DFT results

At the r²SCAN with half a core hole level, an O atom (neighbours Ga at 1.83 Å (which has 4 O), Ga at 1.85 Å (4 O), In at 2.53 Å (6 O); 2.79 Å from the defect) at an O vacancy (charge +2; the missing O was bonded to 1 In and 3 Ga; nearest metals Ga at 1.8 Å, Ga at 2.3 Å, In at 2.8 Å, Ga at 3.2 Å and Ga at 3.5 Å) in amorphous indium gallium oxide with an atomic In:Ga ratio of 1:2 (remark: such values missed their lab check; a learned potential made the glass) shows a shift of the onset of the O K-edge absorption (relative to the same atom without the defect) of -0.20 eV and a shift of the centroid of the O K-edge absorption (relative to the same atom without the defect) of -0.03 eV.

According to rev-vdW-DF2, H2O(ads) → OH(ads) + H(ads) on acetylacetonate-covered Ru(0001) (2.5 ligands/nm²) (1.59 nm² cell, acac: acetylacetonate) (remark: this method missed its lab check on clean surfaces' barriers; the clean surface's cell may differ in width) has an energy of the transition state less that on the clean surface, both relative to the gas of -0.24 eV.

At the r²SCAN on HSE06 geometries level, Tc on Hf's site in monoclinic HfO2 (P21/c) (charge +2, spin 1/2, about C1 symmetry, nucleus: O with 1 Tc at 2.00 Å and 3 Hf at 2.22 to 2.38 Å, 2.0 Å from the atom with the most spin) shows a quadrupole coupling eQVzz/h of ¹⁷O of -5.09 MHz and a net spin on the atom (in its Voronoi cell) of 0.043 electrons.

According to harmonic transition-state theory on optB88-vdW//rev-vdW-DF2, the reaction Ti(CH3)2Cp2* → Ti(CH3)2(Cp)* + (Cp)* on Si-terminated C49-TiSi2(021) (axes a < c < b) (remark: the same calculation in rev-vdW-DF2 missed its lab check on barriers; the path may rise further; the barrier may be far too high, as the path may not begin at the reactant's lowest pose; only an estimate, as no saddle converged) has a log10 of the forward rate constant in s⁻¹ (200 °C) of -0.3, a log10 of the forward rate constant in s⁻¹ (300 °C) of 2.2, a log10 of the forward rate constant in s⁻¹ (400 °C) of 4.0, a log10 of the backward rate constant in s⁻¹ (300 °C, per site at unit coverages) of 1.6 and a log10 of the reaction probability per collision from the gas (300 °C) of -5.1.

According to PBEsol ΔSCF on r²SCAN+rVV10 geometries, a surface O atom (bonded to H and 2 Al; donating an H bond to O; 2.5 Å below the adsorbate-free surface's top heavy atom) beside intact adsorbed Hf(OEt)4 on amorphous Al2O3 bearing 7.2 OH groups per square nanometer (coverage = 0.45/nm2) (remark: its lab check passed, but had no case like this; one small patch, and a learned potential made the glass; the surface is metastable, as it has a lower form; a bond of the surface opens) has a core-level O 1s binding energy (from the vacuum level of the adsorbate-free surface, calibrated to one measured line) of 537.83 eV and a core-level O 1s binding-energy shift (relative to the substrate's own line) of 1.79 eV.

According to PBEsol on HSE06 geometries, Ag at the Zn position next to Mg at the Zn position in wurtzite zinc(II) oxide (charge +1, spin 1, about C1 symmetry, nucleus: O with 3 Zn at 1.96 to 2.01 Å and 1 Ag at 2.08 Å, 2.08 Å from the atom with the most spin) has an isotropic ¹⁷O hyperfine coupling a of -6.67 MHz, an axial ¹⁷O hyperfine coupling b (A∥ = a + 2b) of -9.72 MHz, a quadrupole coupling eQVzz/h of ¹⁷O of -1.51 MHz and a net spin on the atom (in its Voronoi cell) of 0.175 electrons.

According to transition-state theory with Eckart tunneling on PW6B95-D3(BJ)//ωB97X-D3(BJ), W(CH3)3F3 + Al(CH3)3 → W(CH3)4F2 + Al(CH3)2F (gas-phase ligand exchange) (remark: not checked against measurements; overstated, as the saddle lies below the reactants) has a log10 of the rate constant in cm³ molecule⁻¹ s⁻¹ (100 °C, high-pressure limit) of -9.9, a log10 of the rate constant in cm³ molecule⁻¹ s⁻¹ (200 °C, high-pressure limit) of -11.0, a log10 of the rate constant in cm³ molecule⁻¹ s⁻¹ (300 °C, high-pressure limit) of -11.9 and a log10 of the rate constant in cm³ molecule⁻¹ s⁻¹ (400 °C, high-pressure limit) of -12.4.

According to rev-vdW-DF2, the band of the Ge-B stretch of BH2 bonded to Ge and Si (mixed with the twist of BH2 bonded to Ge and Si; one mode per cell) at the reacting site after the step BH3(g) + H* → BH2* + H2(g) (at a surface Ge atom next to Si) on H-terminated Si(001)-(2×1) (simulation cell of 2.4 nm²) (remark: the product may have lower forms) has a harmonic wavenumber of 609 cm-1.

At the DD-PBE0 on HSE06 geometries level, substitutional Na in cubic diamond (carbon) (charge -1, spin 1, about C2v symmetry, nucleus: C with 4 C at 1.52 to 1.55 Å, 2.25 Å from the atom with the most spin, mean of 4 alike) shows an isotropic ¹³C hyperfine coupling a of 19.8 MHz, an axial ¹³C hyperfine coupling b (A∥ = a + 2b) of 2.31 MHz and a net spin on the atom (in its Voronoi cell) of 0.037 electrons.

According to DFT-HSE06, an unsaturated bond on a C atom bonded to three Si atoms, close to the interface of SiO2 on the polar faces of 4H-SiC, model 2 (0.8 Å into the 4H-SiC from interface 2, the C face, (000-1), of 4H-SiC against SiO2, total charge 0, reaction: C• + H2 → C-H + H) (remark: one path at one site in one model; the start is hardly a minimum; this method missed its lab check) has an energy of the initial state relative to the neutral dangling bond alone and H2 in the gas of 0.92 eV.

At the ωB97M-V/SMD//B3LYP-D4 level, the intermediate in the aqueous cleavage of the Zn-O bond of Zn(OH)(H2O)2-OIn(OH)2(H2O) (a cluster model of an oxide of In, Ga, Zn or Sn, such as IGZO or ITO) by HF2⁻ (3 further explicit waters, etchant at 1 mol/L, a path on which the metal first binds the new group; at this point: with the bond whole and a new group other than water on the metal) shows a Zn-O Wiberg bond order (bond to the leaving group) of 0.15, an intrinsic atomic orbital charge on the central Zn of 1.57 e, an intrinsic atomic orbital charge on the leaving O of -1.04 e and a Zn-F Wiberg bond order (new bond) of 0.18.

According to r²SCAN+rVV10//rev-vdW-DF2, the reaction HCOOH* → CHOH* + O* on Rh(111) precovered with 1.3 hfac per nm² (1.57 nm² cell, hfac: hexafluoroacetylacetonate) (remark: the same calculation in rev-vdW-DF2 missed its lab check on clean surfaces' barriers; the barrier may be too high, as the path starts above the reactants' lowest state; the slab's lower magnetic state isn't used) has an activation barrier from the adsorbed reactant of 1.09 eV and a reverse activation barrier from the separately adsorbed products of 0.99 eV.

At the harmonic transition-state theory on rev-vdW-DF2 level, NiCl2* → NiCl* + Cl* on the Ni-terminated (100) surface of δ-Ni2Si (b < a < c setting) with 3.8 N(CH3)2/nm² preadsorbed (A = 1.05 nm²) (remark: this method missed its lab check on clean surfaces' barriers; the layer rearranges into a higher form than its reference, and a lower one may exist; the surface itself rearranges) shows a log10 of the backward rate constant in s⁻¹ (300 °C, per site at unit coverages) of 8.9.

At the DFT-r2SCAN level, O_{i} migration in cubic zirconium monocarbide (Fm-3m, cubic) (O substitutional on a C site by kick-out in the ground state, highest saddle of 3D migration, O coordinated by 1 C) shows a shortest O-C distance of 1.35 Å, a distance of O from the nearest ideal C site of 0.96 Å and a length of O's hop of 1.28 Å.

At the r²SCAN with a full core hole level, an O atom (neighbours Ga at 1.86 Å (which has 4 O), Ga at 1.87 Å (5 O), Ga at 1.87 Å (5 O)) in amorphous gallium zinc oxide with an atomic Ga:Zn ratio of 5:1 (no defects, quench #1, broadening = 1 eV, energy calibrated to expt. ZnO peak) (remark: not checked against measurements; a learned potential made the glass) shows a peak cross-section of the O K-edge absorption (1st of 3 peaks) of 1.21 Mb, a peak cross-section of the O K-edge absorption (2nd of 3 peaks) of 1.22 Mb and a peak cross-section of the O K-edge absorption (3rd of 3 peaks) of 0.41 Mb.

At the r²SCAN+rVV10 with HSE06 band edges level, Sb on Mg's site in MgZnSe2 (P-4m2) (an ordered alloy) shows a lowest stable charge of -1 e.

At the HSE06+D3(BJ)//r²SCAN+rVV10 level, Nb2 cluster adsorbed on monolayer MoSe2 (non-reacted adsorption configuration) (remark: the same calculation in r2SCAN+rVV10 missed its lab check; rests on an intact structure that is metastable against reacting with the surface) shows an energy of the heaped or upright form less the flat-lying form of 0.65 eV.

At the harmonic transition-state theory on rev-vdW-DF2 level, the reaction (CH3)2NNH2* → N(CH3)2* + NH2* on Ir(111) precovered with 2.9 PF3 per nm² (1.03 nm² cell) (remark: this method missed its lab check on clean surfaces' barriers; any barrier to entering the layer is left out; may be too fast, as any rise to the separated fragments isn't counted) shows a log10 of the reaction probability per collision from the gas (300 °C, if the layer doesn't block it) of 0.0.

At the DFT-HSE06 level, Mg at the Si position next to interstitial H in β-trisilicon tetranitride (global-minimum configuration found for each charge state) (remark: the supercell may bias an open shell's anisotropy; not checked against measurements) shows a change in formation energy at a hydrostatic volume change of -1.5% (charge 0) of 259 meV, a change in formation energy at a hydrostatic volume change of +1.5% (charge 0) of -261 meV, a change in formation energy at -2% biaxial strain in the (001) plane (charge 0) of 562 meV, a change in formation energy at +2% biaxial strain in the (001) plane (charge 0) of -636 meV, a change in formation energy at -1% strain under uniaxial stress along [100] in the most favourable orientation (charge 0) of 34 meV and a change in formation energy at +1% strain under uniaxial stress along [100] in the most favourable orientation (charge 0) of -162 meV.

According to transition-state theory on HSE06-D3(BJ)//r²SCAN+rVV10, the etch step (*NH)SiF(CH3)2 + HCl(g) → *NH2 + SiClF(CH3)2(g) (HCl breaking the last Si-N back bond) on α-cristobalite SiO2(101) with 4.9 single silanols per nm² (1.63 nm² cell) (remark: r2SCAN+rVV10 missed its lab check on barriers; a higher saddle may lie on the way; the saddle covers only a later part of the step) has a log10 of the rate of crossing the barrier in s⁻¹ (from the gas at 1 Torr, per free site, 25 °C) of -3.1, a log10 of the rate of crossing the barrier in s⁻¹ (from the gas at 1 Torr, per free site, 250 °C) of -1.0, a log10 of the rate of crossing the barrier in s⁻¹ (from the gas at 1 Torr, per free site, 600 °C) of 0.2, a log10 of the rate constant of crossing the barrier in s⁻¹ (from the adsorbed state, 25 °C) of -1.8, a log10 of the rate constant of crossing the barrier in s⁻¹ (from the adsorbed state, 250 °C) of 4.1 and a log10 of the rate constant of crossing the barrier in s⁻¹ (from the adsorbed state, 600 °C) of 7.2.

At the DFT-r2SCAN level, an O atom (bonded to 3 In and 1 Zn; 2.71 Å from the defect) at two interstitial H from a split H2 (charge 0; as one H on metal and a hydroxyl; the metals nearest to either H are In at 1.9 Å, Zn at 2.4 Å, Zn at 2.4 Å, Zn at 2.5 Å and Zn at 2.5 Å) in amorphous phase of In-Ga-Zn-O with 2:1:2 cation stoichiometry (remark: such values missed their lab check; a learned potential made the glass) shows a quadrupole coupling C_Q of ¹⁷O of 2.98 MHz and a field-gradient asymmetry η of 0.58.

According to transition-state theory on HSE06-D3(BJ)//r²SCAN+rVV10 with a ωB97M-V cluster correction, the etch step (*Ge)GeH2Cl + H2O(g) → *GeH + GeH2Cl(OH)(g) (H2O breaking the last Ge-Ge back bond) on H-terminated Ge(111) (one H per surface Ge atom) (in-plane cell area of 1.25 nm²) (remark: r2SCAN+rVV10 missed its lab check on barriers) has a log10 of the rate of crossing the barrier in s⁻¹ (from the gas at 1 Torr, per free site, 25 °C) of -24.5, a log10 of the rate of crossing the barrier in s⁻¹ (from the gas at 1 Torr, per free site, 250 °C) of -13.2, a log10 of the rate of crossing the barrier in s⁻¹ (from the gas at 1 Torr, per free site, 600 °C) of -7.1, a log10 of the rate constant of crossing the barrier in s⁻¹ (from the adsorbed state, 25 °C) of -18.4 and a log10 of the rate constant of crossing the barrier in s⁻¹ (from the adsorbed state, 250 °C) of -6.0.

According to DFT-HSE06, Nb at the Zr position next to interstitial F in monoclinic zirconium oxide (P2_1/c, monoclinic) (charge +1, spin 1/2, about C1 symmetry, nucleus: F with 2 O at 2.11 to 2.36 Å and 3 Zr at 2.25 to 2.44 Å, part of the defect, 2.11 Å from the atom with the most spin) (remark: a lower, rearranged state exists; in a test radical the isotropic part was over 25% off the all-electron value) has an isotropic ¹⁹F hyperfine coupling a of 313 MHz and an axial ¹⁹F hyperfine coupling b (A∥ = a + 2b) of 176 MHz.

At the optB88-vdW//rev-vdW-DF2 level, the reaction NiCp(NO)* + H* → Ni(NO)* + CpH* on Si-terminated NiSi2(111) precovered with 7.8 H per nm² (1.15 nm² cell) (remark: the same calculation in rev-vdW-DF2 missed its lab check on clean surfaces' barriers; the layer rearranges into a higher form than its reference, and a lower one may exist; the surface itself rearranges; DFT didn't follow the whole path) shows an activation barrier from the separately adsorbed reactants of 0.68 eV.